compound  system  functional  remark  result
isolated Ge⁰–In⁰ atom pair  energies in the center-of-mass system, collision at zero impact parameter, lowest state found  scalar-relativistic CCSD(T)  not checked against measurements  distance of closest approach (at 1 eV) 1.977 Å; distance of closest approach (at 3 eV) 1.848 Å; distance of closest approach (at 10 eV) 1.628 Å; distance of closest approach (at 30 eV) 1.386 Å; distance of closest approach (at 100 eV) 1.119 Å; distance of closest approach (at 300 eV) 0.890 Å
SnO2:Bi (P42/mnm, 2.08% of Sn sites, [Bi] = 5.7×10²⁰ cm⁻³)  periodically doped with neutral impurities, r2SCAN cell parameters from before doping, excluding SOC  LAK on r²SCAN geometries  not checked against measurements; one dopant per cell can't show mixed charge states  number of free carriers per dopant in the host's bands 0.00
gas-phase reaction BF3 + NH3 → BF2(NH2) + HF  -  transition-state theory on ωB97M-V//PBE0-D3(BJ)  not checked against measurements; the barrier from the reactants' complex may be much higher  log10 of the rate per molecule in s⁻¹ under 100 Pa of the co-reactant (200 °C) -4.0; log10 of the rate per molecule in s⁻¹ under 100 Pa of the co-reactant (300 °C) -2.8; log10 of the rate per molecule in s⁻¹ under 100 Pa of the co-reactant (400 °C) -1.9
the reaction CH2C* → CH2* + C* on Mo(111)  -  RPBE//rev-vdW-DF2  not checked against measurements  reaction energy (each species adsorbed separately) 0.30 eV
the gas-phase ligand exchange Mo((CH3)3CN)2(N(CH3)2)2 + Si2H6 → MoH((CH3)3CN)2(N(CH3)2) + CH3N(CH3)SiH2SiH3  -  transition-state theory with Eckart tunneling on r²SCAN-D4//ωB97X-D3(BJ)  not checked against measurements  log10 of the rate constant in cm³ molecule⁻¹ s⁻¹ (100 °C, high-pressure limit) -23.2; log10 of the rate constant in cm³ molecule⁻¹ s⁻¹ (200 °C, high-pressure limit) -21.9; log10 of the rate constant in cm³ molecule⁻¹ s⁻¹ (300 °C, high-pressure limit) -20.9; log10 of the rate constant in cm³ molecule⁻¹ s⁻¹ (400 °C, high-pressure limit) -20.3
O-site Cl dopant in amorphous InGaZnO (In/Ga/Zn = 4/2/3)  n-type limit (EF at the CBM), chemical potentials set by ½Cl2 and ½O2, original first shell of the O site: Zn at 2.08 Å, In at 2.11, 2.18 and 2.21 Å  DD-PBE0  a learned potential made the glass; not checked against measurements; one site in one model  formation energy (charge +1) 2.66 eV; formation energy (charge -1) 3.72 eV
a-InGaZnO4 with 6.9 OH/nm²  reaction O-AlCl2* + H2O → O-AlCl(OH)* + HCl (co-reactant's ligand exchange; following O-H* + AlCl3 → O-AlCl2* + HCl; the grafted Al is bonded to one O and one OH of the surface), 1.16 nm² supercell  r²SCAN+rVV10  one patch of a glass that a learned potential made  zero-point correction to the activation barrier (from the adsorbed state) -0.06 eV; zero-point correction to the transition-state energy (relative to the separated reactants) 0.05 eV; zero-point correction to the adsorption energy before reaction 0.12 eV; zero-point correction to the reaction energy (from the separated reactants to the separated products) -0.07 eV
wurtzite GaN with Sb on 25% of the cation sites  stress-free, one quasi-random Ga36Sb12N48 cell, single domain  DFT-PBEsol  the same calculation in r2SCAN+rVV10 missed its lab check; the gap is narrow, which makes responses unsure  piezoelectric constant d31 2.1 pm/V; piezoelectric constant d15 -3.2 pm/V